## ordered ZnS₀.₅Se₀.₅ (R3m, no. 160)
revPBE+D3(BJ) results
remark: doubtful: it includes the strain energy of another functional's geometry
formation energy per atom: -0.8 eV/atom

## Ga₂AlP₃ (Imm2, no. 44)
PET-OMat-S (machine-learned potential) results
formation energy per atom: -0.5 eV/atom

## CdHgZnTe3 (Imm2)
PET-MAD-S 1.6 (machine-learned potential) results
formation energy per atom: -0.5 eV/atom

## Hf₂NbMo₃N₆ (P6̄2m, no. 189)
GGA-PBEsol results
formation energy per atom: -1.0 eV/atom

## SnSi₄C₃Ge₂ (P3m1, no. 156)
PET-OMat-S (machine-learned potential) results
formation energy per atom: 0.4 eV/atom

## KCoNiIn₉ (P6̄m2, no. 187)
DFT-LDA results
formation energy per atom: -0.1 eV/atom

## TiTaCo₈Cu₂ (R3m, no. 160)
GGA-PBEsol results
formation energy per atom: -0.1 eV/atom

## Co3Pt2Al (P2/m)
MACE-MPA-0 (machine-learned potential) results
formation energy per atom: -0.3 eV/atom

## ordered Sc₀.₇₅Al₀.₂₅N (R3̄m, no. 166)
SCAN results
remark: doubtful: it includes the strain energy of another functional's geometry
formation energy per atom: -2.0 eV/atom

## ordered Si₁.₅Sn₀.₅C (P321, no. 150)
DFT-LDA results
formation energy per atom: 0.3 eV/atom

## WCSe (Pmn21)
DFT-LDA results
remark: doubtful: it includes the strain energy of another functional's geometry
formation energy per atom: 0.5 eV/atom

## HfGeSi4N8 (Pm)
GGA-PBE results
remark: doubtful: it includes the strain energy of another functional's geometry
formation energy per atom: -0.9 eV/atom

## In₂AlSbAs₂ (P3m1, no. 156)
MACE-MPA-0 (machine-learned potential) results
formation energy per atom: -0.2 eV/atom

## Sc4InAl2N7 (R3m)
GGA-PBE results
formation energy per atom: -1.3 eV/atom

## 3R-MoSSe (R3m, no. 160)
DFT-LDA results
remark: doubtful: it includes the strain energy of another functional's geometry
formation energy per atom: -0.9 eV/atom

## Ir₃RuRh₆Ni₂Al₁₂ (Fmm2, no. 42)
r²SCAN results
formation energy per atom: -1.0 eV/atom

## α-quartz SiO₂
SevenNet-l3i5 (machine-learned potential) results
formation energy per atom: -2.8 eV/atom
measured: formation enthalpy = -910.94 kJ/mol (alpha, 298 K)

## 4H-SiC (P63mc)
PET-MAD-S 1.6+D3(BJ) (machine-learned potential) results
formation energy per atom: -0.4 eV/atom
measured: formation enthalpy = -66.6 kJ/mol, or -0.345 eV/atom (4H)

## ordered PdTe₀.₇₅S₁.₂₅ (R3, no. 146)
r²SCAN results
remark: doubtful: it includes the strain energy of another functional's geometry
formation energy per atom: -0.3 eV/atom

## CoNiAl₂ (P2₁, no. 4)
GGA-PBEsol results
formation energy per atom: -0.5 eV/atom

## ordered In₀.₈Al₀.₂As₀.₆P₀.₂Sb₀.₂ (P1, no. 1)
PET-OMAD-S (machine-learned potential) results
formation energy per atom: -0.2 eV/atom

## ordered Mg₀.₂Hg₀.₂Zn₀.₆S (R3m, no. 160)
DFT-LDA results
remark: doubtful: it includes the strain energy of another functional's geometry
formation energy per atom: -0.9 eV/atom

## Sn2Pb2SeS3 (I4/mmm)
GGA-PBEsol results
formation energy per atom: -0.5 eV/atom

## ScGa₂ (Fd3̄m, no. 227)
GGA-PBEsol results
formation energy per atom: -0.6 eV/atom